DFT results

Formula & Method & Remark & Adsorption energy from the free atom, once it has entered or rearranged the surface [eV] \\
\hline
single Mo adatom on the Cu(100) surface whose outermost layer is one-quarter Si & r²SCAN+rVV10 & this method missed its lab check on metal adatoms; functionals disagree on its spin; the added element's arrangement is assumed; one such structure, met by chance & -3.716 \\